First-principles data

ordered In$_{0.25}$Al$_{0.75}$Se (P6$_{3}$mc, No. 186) / r²SCAN+D3(BJ) / mean atomic volume 26 Å^3/atom